Computed values

formula	system	method	remark	result
α-quartz SiO2 (0001), 9.7 F/nm²	etch step (*O)2SiF2 + F(g) → (*O)SiF3 + *O• (F• breaking the Si-O back bond, from the Si side), 1.44 nm² supercell	HSE06-D3(BJ)//r²SCAN+rVV10	not checked against measurements	adsorption energy before reaction (negative if bound) -0.05 eV; reaction energy (from the separated reactants to the product) -0.45 eV; reaction energy (from the separated reactants to the product, at the best site found) -0.68 eV
hydroxylated (-111) surface of monoclinic HfO2, bearing 2.3 terminal and 2.3 bridging OH groups per square nanometre	reaction O-H* + Fe(iPr-amd)2 → O-Fe(iPr-amd)* + HiPr-amd (first ligand exchange; iPr-amd = N,N'-diisopropylacetamidinato), 1.31 nm² supercell	ωB97M-V//r²SCAN+rVV10	not checked against measurements	adsorption energy before reaction (negative if bound) -2.27 eV; reaction energy (from the separated reactants to the separated products) -1.01 eV; reaction energy (from the separated reactants to the separated products, at the best site found) -1.49 eV; reaction energy (from the separated reactants to the adsorbed products, before desorption) -2.59 eV; desorption energy of the gaseous product 1.58 eV
5-fold site of α-AlF3(01-12)	ligand transfer F* + AlH(CH3)2 → H* + AlF(CH3)2, which hands H to a top Al atom (originally bonded to 5 F), 1.92 nm² supercell	r²SCAN+rVV10	not checked against measurements	adsorption energy before reaction (negative if bound) -2.55 eV; reaction energy (from the separated reactants to the separated products) 0.42 eV; reaction energy (from the separated reactants to the adsorbed products, before desorption) -2.10 eV; desorption energy of the gaseous product 2.53 eV
clean Ge(001)-(2×1)	reaction SnH4(g) → SnH3* + H* (dissociative adsorption) at the two atoms of one dimer (bare Ge and bare Ge), 2.56 nm² supercell	HSE06-D3(BJ)//r²SCAN+rVV10	not checked against measurements	adsorption energy before reaction (negative if bound) -0.62 eV; reaction energy (from the separated reactants to the product) -2.00 eV
bare TiN(100)	reaction BCl3 → BCl2* + Cl* (dissociative adsorption), 1.16 nm² cell	rev-vdW-DF2//r²SCAN+rVV10	not checked against measurements	adsorption energy before reaction (negative if bound) -2.14 eV; reaction energy (from the separated reactants to the product) -2.00 eV; reaction energy (from the separated reactants to the product, at the best site found) -2.20 eV
clean Si(111)-2x2, adatom model	reaction SbCl3(g) → SbCl2* + Cl* (dissociative adsorption; SbCl2 goes to the Si rest atom and Cl to the Si adatom) at an adatom and the nearest rest atom (bare Si and bare Si), 1.54 nm² supercell	RPBE//r²SCAN+rVV10	not checked against measurements	adsorption energy before reaction (negative if bound) -0.06 eV; reaction energy (from the separated reactants to the product, at the best site found) -1.68 eV
otherwise uncovered (11-20) surface of InN	reaction H2(g) + Cl* → H* + HCl(g) (exchange with a surface group; the molecule's H atom bonds to the surface group's Cl atom, and the rest of the molecule stays on the surface) at a surface In atom, neighbouring N site occupied by H, cell area 1.40 nm²	RPBE//r²SCAN+rVV10	not checked against measurements	adsorption energy before reaction (negative if bound) 0.04 eV; reaction energy (from the separated reactants to the separated products) 1.03 eV
adsorbate-free α-Al2O3(0001)	etch step Cl2(g) → Cl (on 1 Al) + Cl (on 1 O), with the surface's O-Al formed (Cl2 breaking its Cl-Cl bond), 1.37 nm² supercell	HSE06-D3(BJ)//r²SCAN+rVV10	not checked against measurements	adsorption energy before reaction (negative if bound) -0.57 eV; reaction energy (from the separated reactants to the product) -0.97 eV
adsorbate-free rutile-type TiO2(110)	ligand transfer O* + Hacnac → O-H* + acnac* (acnac = 4-iminopent-2-en-2-olate), which hands acnac to a top Ti atom (originally bonded to 5 O), 1.15 nm² supercell	RPBE//r²SCAN+rVV10	not checked against measurements; sensitive to the slab's thickness	adsorption energy before reaction (negative if bound) -0.11 eV; reaction energy (from the separated reactants to the product) 0.31 eV
β-Si3N4(0001) functionalized with 6.0 NH2 and 6.0 NH per square nanometer	reaction Ta-N-H* + BCl3 → Ta-N-BCl2* + HCl (next cycle's ligand exchange; following N-H* + TaCl5 → N-TaCl4* + HCl and then N-TaCl4* + NH3 → N-TaCl3(NH2)* + HCl and then N-TaCl3(NH2)* + NH3 → N-TaCl2(NH2)2* + HCl and then N-TaCl2(NH2)2* + NH3 → N-TaCl(NH2)3* + HCl and then N-TaCl(NH2)3* + NH3 → N-Ta(NH2)4* + HCl; the grafted Ta is bonded to one NH of the surface), cell area 1.50 nm²	rev-vdW-DF2//r²SCAN+rVV10	not checked against measurements	adsorption energy before reaction (negative if bound) -2.00 eV; reaction energy (from the separated reactants to the separated products) -0.56 eV; reaction energy (from the separated reactants to the separated products, at the best site found) -0.76 eV; reaction energy (from the separated reactants to the adsorbed products, before desorption) -1.76 eV; desorption energy of the gaseous product 1.19 eV
LiF(100)	ligand transfer F* + SnCl2 → Cl* + SnFCl, which hands Cl to a top Li atom (originally bonded to 5 F), 1.18 nm² supercell	HSE06-D3(BJ)//r²SCAN+rVV10	not checked against measurements	adsorption energy before reaction (negative if bound) -1.22 eV; reaction energy (from the separated reactants to the separated products, in the surface's lowest form found) 0.44 eV
hydroxylated monoclinic ZrO2(-111), with 4.5 bridging OH per nm²	reaction O-H* + Zr(OtBu)4 → O-Zr(OtBu)3* + tBuOH (first ligand exchange), cell area 1.33 nm²	r²SCAN+rVV10	not checked against measurements; includes a rearrangement of the surface	adsorption energy before reaction (negative if bound) -2.83 eV
hydroxylated MgO(111), with 13.1 bridging OH per nm²	reaction O-H* + ZnEt2 → O-ZnEt* + C2H6 (first ligand exchange), cell area 0.91 nm²	r²SCAN+rVV10	not checked against measurements	adsorption energy before reaction (negative if bound) -0.75 eV; reaction energy (from the separated reactants to the separated products) -1.41 eV; reaction energy (from the separated reactants to the adsorbed products, before desorption) -1.71 eV; desorption energy of the gaseous product 0.29 eV
amorphous HfF4	ligand transfer F* + In(CH3)3 → CH3* + InF(CH3)2, which hands CH3 to a top Hf atom (originally bonded to 6 F), 1.39 nm² supercell	HSE06-D3(BJ)//r²SCAN+rVV10	not checked against measurements; one site of one small amorphous model	adsorption energy before reaction (negative if bound) -1.15 eV; reaction energy (from the separated reactants to the separated products) 1.00 eV; reaction energy (from the separated reactants to the adsorbed products, before desorption) -1.26 eV; desorption energy of the gaseous product 2.26 eV
TaN(0001) (θ phase), NH-terminated with every next-layer N site filled by NH	reaction N-TaCl4* + NH2 → N-TaCl3(NH2)* + Cl (ligand's substitution by a radical; following N-H* + TaCl5 → N-TaCl4* + HCl; the grafted Ta is bonded to one N of the surface), 0.89 nm² supercell	rev-vdW-DF2//r²SCAN+rVV10	not checked against measurements; its electronic state is in doubt	adsorption energy before reaction (negative if bound) -1.26 eV; reaction energy (from the separated reactants to the separated products) 0.31 eV; reaction energy (from the separated reactants to the adsorbed products, before desorption) -1.83 eV; desorption energy of the gaseous product 2.13 eV
(10-10) surface of fluorinated wurtzite-type ZnO, 11.9 F atoms/nm²	ligand transfer F* + SiFCl3 → Cl* + SiF2Cl2, which hands Cl to a top Zn atom (originally bonded to 4 F and 1 O), 1.34 nm² supercell	ωB97M-V//r²SCAN+rVV10	not checked against measurements; the surface is metastable, as it has a lower form	adsorption energy before reaction (negative if bound) -0.52 eV; reaction energy (from the separated reactants to the separated products) -1.07 eV; reaction energy (from the separated reactants to the adsorbed products, before desorption) -1.57 eV; desorption energy of the gaseous product 0.50 eV
hydroxylated beta-Ga2O3 (010) surface with 5.8 terminal and 5.8 bridging OH groups per square nanometre	reaction OH* + AcOH → OAc* + H2O (surface group's replacement), 1.37 nm² supercell	r²SCAN+rVV10	not checked against measurements	adsorption energy before reaction (negative if bound) -1.37 eV; reaction energy (from the separated reactants to the separated products) -0.64 eV; reaction energy (from the separated reactants to the adsorbed products, before desorption) -1.37 eV; desorption energy of the gaseous product 0.73 eV
otherwise H-covered AlN(0001)	reaction NH3(g) + C2H5* → NH2* + C2H6(g) (exchange with a surface group; the molecule's H atom bonds to the surface group's C atom, and the rest of the molecule stays on the surface) at a surface Al atom, H on three top atoms in four, a neighbouring Al bears H, 1.00 nm² cell	HSE06-D3(BJ)//r²SCAN+rVV10	not checked against measurements	adsorption energy before reaction (negative if bound) -2.55 eV; reaction energy (from the separated reactants to the separated products) -1.30 eV; reaction energy (from the separated reactants to the adsorbed products, before desorption) -2.03 eV; desorption energy of the gaseous product 0.73 eV
CdF2(111)	ligand transfer F* + TiCl4 → Cl* + TiFCl3, which hands Cl to a top Cd atom (originally bonded to 7 F), 1.50 nm² cell	r²SCAN+rVV10	not checked against measurements	adsorption energy before reaction (negative if bound) -1.67 eV; reaction energy (from the separated reactants to the separated products) -0.98 eV; reaction energy (from the separated reactants to the adsorbed products, before desorption) -2.20 eV; desorption energy of the gaseous product 1.22 eV
GaN (10-10) (clean surface, in-plane strain +1.5%)	reaction Ga(CH3)3(g) → Ga(CH3)2* + CH3* (dissociative adsorption; Ga(CH3)2 goes to the N atom and CH3 to the Ga atom) at two bonded surface atoms (bare Ga and bare N), 1.35 nm² supercell	rev-vdW-DF2//r²SCAN+rVV10	not checked against measurements	adsorption energy before reaction (negative if bound) -1.29 eV; reaction energy (from the separated reactants to the product) -2.24 eV
hydroxylated (0001) surface of hexagonal La2O3 with 10.0 OH groups per nm²	reaction O-AlMeCl* + H2O → O-AlCl(OH)* + CH4 (co-reactant's ligand exchange; following O-H* + AlMe2Cl → O-AlMeCl* + CH4; the grafted Al is bonded to one O and one OH of the surface), 1.20 nm² supercell	r²SCAN+rVV10	not checked against measurements	adsorption energy before reaction (negative if bound) -0.92 eV; reaction energy (from the separated reactants to the separated products) -1.55 eV; reaction energy (from the separated reactants to the separated products, at the best site found) -1.61 eV; reaction energy (from the separated reactants to the adsorbed products, before desorption) -1.72 eV; desorption energy of the gaseous product 0.17 eV
pristine Pt(111) surface	reaction Ti(NMe2)4 → Ti(NMe2)3* + NMe2* (dissociative adsorption), 1.07 nm² supercell	RPBE//r²SCAN+rVV10	not checked against measurements; its electronic state is in doubt	adsorption energy before reaction (negative if bound) 0.64 eV; reaction energy (from the separated reactants to the product, at the best site found) 0.77 eV
LaF3(0001)	ligand transfer F* + SnCl4 → Cl* + SnFCl3, which hands Cl to a top La atom (originally bonded to 9 F), 1.33 nm² supercell	RPBE//r²SCAN+rVV10	not checked against measurements	adsorption energy before reaction (negative if bound) 0.22 eV; reaction energy (from the separated reactants to the separated products) 0.36 eV; reaction energy (from the separated reactants to the adsorbed products, before desorption) 0.62 eV; desorption energy of the gaseous product -0.26 eV
Si0.5Ge0.5(100)-(2×1):Cl (one Cl per dimer atom)	etch step (*Ge)(*Si)GeCl2 + H(g) → (*Si)GeHCl2 + *Ge• (H• breaking the Ge-Ge back bond; once the site has reacted with 1 Cl2), at a site with one Ge that starts bonded to Cl at 2.18, Cl at 2.27, Si at 2.44 and Ge at 2.52 Å, whose 2.52 Å bond breaks, 1.22 nm² cell	HSE06-D3(BJ)//r²SCAN+rVV10 with a ωB97M-V cluster correction	not checked against measurements; includes the strain of a crowded layer; one random arrangement of the alloy	adsorption energy before reaction (negative if bound) 0.00 eV
β-ZrF4(100) with one ZrF4 adunit	ligand transfer F* + AlCl(CH3)2 → Cl* + AlF(CH3)2, which hands Cl to the added Zr atom (originally bonded to 6 F; already with 2 Cl in place of as many F), 1.54 nm² supercell	HSE06-D3(BJ)//r²SCAN+rVV10	not checked against measurements	adsorption energy before reaction (negative if bound) -1.67 eV; reaction energy (from the separated reactants to the separated products) 0.13 eV; reaction energy (from the separated reactants to the adsorbed products, before desorption) -0.98 eV; desorption energy of the gaseous product 1.10 eV; reaction energy (from the separated reactants to the separated products, in the surface's lowest form found) -0.01 eV